First-principles data

* Ba3NiO4 (barium nickel oxide) (space group R-3c, no. 167): DFT-PBEsol highest spin magnetic moment among all atomic sites 1.231 μ_B
* Ti3VC2N2 (space group R-3m, no. 166): DFT-PBEsol lowest ω_opt(Γ) (< 0 if imaginary) 159.3 1/cm
* TiMo2NbC4 (titanium molybdenum niobium carbide) (space group Pmm2, no. 25): DFT-PBEsol lowest ω_opt(Γ) (< 0 if imaginary) 96.47 1/cm
* Ta2GaB (tantalum gallium boride) (space group R3m, no. 160): AM05 theoretical VBM–CBM gap 0.00 eV
* chalcopyrite GaAlP2: PET-OMat-S (machine-learned potential) formation energy per atom -0.52 eV/atom
* BeZn4SeTe4 (space group Imm2, no. 44): DFT (r2SCAN) (remark: without LO-TO splitting) maximum zone-center phonon frequency (no LO-TO splitting) 463 1/cm
* NaBe4As3 (sodium beryllium arsenide) (space group R-3m, no. 166): MS1 theoretical VBM–CBM gap 0.88 eV
* La2PdCuGe2 (lanthanum palladium copper germanide) (space group P-6m2, no. 187), +2.4% [1-100] uniaxial strain, lateral dimensions fixed: hybrid DFT (HSE06) lowest ω_opt(Γ) (< 0 if imaginary) 34.45 1/cm
* Al4PAs2Sb (space group P-42m, no. 111), uniaxial [110] strain of -1.2%: DFT-PBEsol atomic volume 23.6 Å3/atom
* ScCd2 intermetallic (space group P6/mmm, no. 191), keeping the ScZn2 lattice: hybrid DFT (HSE06) theoretical VBM–CBM gap 0.00 eV
* Mo3TiC2Sn2 (space group P3m1, no. 156), keeping the Nb3TiC2Sn2 lattice: DFT (r2SCAN) resistivity ρ at 300 K 51.1 micro-ohm cm
* Sr2NbO4 (strontium niobium oxide) (space group I4/mmm, no. 139): DFT-PBEsol elastic stiffness constant C33 246.0 GPa, elastic stiffness constant C44 56.03 GPa, νH 0.296, polycrystalline longitudinal sound velocity 6.472 km s⁻¹, vt (polycrystal) 3.485 km s⁻¹, θD from the mean sound velocity 476.9 K
* GeSn10C (space group P3m1, no. 156): rVV10 theoretical VBM–CBM gap 0.00 eV
* Sc2AlGaW2O12 (space group P-3, no. 147): DFT (r2SCAN) hole effective mass (harmonic mean over directions) 1.060 mₑ, highest zone-center phonon frequency of the computed cell 827.5 1/cm, mixing energy relative to ScAlWO6 and ScGaWO6 in the P-31c structure -0.714 meV/atom
* Ge2C (space group I-4m2, no. 119): TPSS electronic density of states near the Fermi level (within about 0.2 eV) 0.051 states/eV per atom
* In2VAsO8 (space group Amm2, no. 38): DFT (r2SCAN) (remark: doubtful) hole effective mass (harmonic mean over directions) 2.095 mₑ